First-principles data

We ran DFT (PBEsol) on Mg/Cu(111) (single adatom, B step, triangular microfacet) and found that its adatom energy at the step bottom relative to the terrace is -0.598 eV.